Computed values

With DFT (PBE), we obtain for orthorhombic Sr2Ca4SnGeO2 (Cmmm) (remark: doubtful: it includes the strain energy of another functional's geometry) an enthalpy of mixing ΔH_mix from the P4/mmm end members Sr6SnGeO2 and Ca6SnGeO2 of 20.91 meV per atom.